[LAK on r2SCAN geometries] amorphous ternary oxide containing indium and zinc in a mole ratio of 5 to 1, O atom (bonded to 4 In; to 3 In without the defect; 2.73 Å from the defect) at an O vacancy holding one H (charge -1; as H on metal; the missing O was bonded to 4 In; nearest metals In at 1.7 Å, In at 2.4 Å, In at 2.4 Å, In at 2.8 Å and Zn at 3.4 Å) (remark: such values missed their lab check; a learned potential made the glass; metals trap two of the electrons, and in HSE06 such forms are almost never as stable as charge +1): ¹⁷O quadrupolar coupling constant C_Q = -1.92 MHz
[HSE06 ΔSCF] Si(001)–Al2O3 interface, added P atom (bonded to 3 Si at 2.27 to 2.31 Å; 0.7 Å into the Si from the interface) at a Si dangling bond (backed by three Si) with P in place of the Si (charge 0; 0.7 Å into the Si from the interface) in a stack (remark: atoms' shifts narrowly missed their lab check; one small model of the interface): P 2p3/2 BE (vs. Si VBM, calibrated to one measured peak) = 128.42 eV
[spin-polarized r2SCAN+rVV10 on geometries relaxed without spin] shorted capacitor of polar (Pca21) Hf0.5Zr0.5O2 (001) on Ti-ended TiN(111) and under Nb-ended NbN(111), 8 cation planes thick, ordered alloy, rock-salt TiN and rock-salt NbN strained to fit the film, abrupt single-domain model, polarization counted from cubic fluorite, at the bottom electrode (remark: the same calculation in r2SCAN+rVV10 missed its lab check; an electrode reconstructed; electrons in the film probably pin an interface's barrier; includes any change in the interface's bonding): switching-induced shift of the electron injection barrier (P away from minus toward the electrode) = 0.43 eV
[r2SCAN+rVV10] pristine p(2×2)-reconstructed Ge(100) with buckled dimers, surface Ge atom (bonded to 4 Ge, and to Ti of the adsorbate; 1.7 Å below the adsorbate-free surface's top heavy atom) beside the adsorbed product of the step TiCl4 → TiCl3* + Cl*, adsorbate coverage of 0.78 per nm² (remark: the product may have lower forms): length of the shortest germanium–germanium bond = 2.47 Å, length of the longest germanium–germanium bond = 2.53 Å, Ge–Ti(ads) bond length = 3.00 Å
[HISS] O vacancy near the interface of the (001) face of monoclinic HfO2 on amorphous SiO2, 0.8 Å into the monoclinic HfO2 from interface 2, total charge 0, reaction: among the atoms of the O vacancy + H2, a step that forms Hf-H (remark: one path at one site in one model; not checked against measurements): FS energy referenced to the separated reactants, neutral site and gas-phase H2 = -2.24 eV
[r2SCAN+rVV10] bare Co(0001), band of the C-H stretch of CH bonded to two C and two Co (one mode per cell) at the reacting site after the step aniline → NHPh* + H* (aniline dissociates at a bond to H), 0.8 nm² cell (remark: the product may have lower forms): average bond length for the stretching mode = 1.099 Å, longitudinal Cartesian force constant between the bonded atoms = 28.8 eV/Å²
[PBEsol ΔSCF on r2SCAN+rVV10 geometries] bare Rh(111) slab, surface Rh atom (bonded to 9 Rh, and to Si of the adsorbate; 0.1 Å above the adsorbate-free surface's top heavy atom; one of 3 alike) beside the adsorbed product of the step SiMe3* → SiMe2* + Me* (earlier: SiMe3(NMe2) dissociates at its bond to NMe2), adsorbate coverage of 1.01 per nm² (remark: its lab check passed, but had no case like this; the product may have lower forms): binding energy of the Rh 3d5/2 photoemission line (zero at the Fermi level, calibrated using one measured line) = 306.91 eV, rhodium 3d5/2 core-electron binding energy shift (ΔCEBE) from the same level in the substrate = -0.31 eV
[r2SCAN+rVV10] lone F atom on a substrate-free pristine SiO2 bilayer with a hexagonal lattice (remark: not checked against measurements; roughly relaxed, and needn't be a minimum or a saddle): energy versus the free atom at the pore neck of the widest channel = -0.46 eV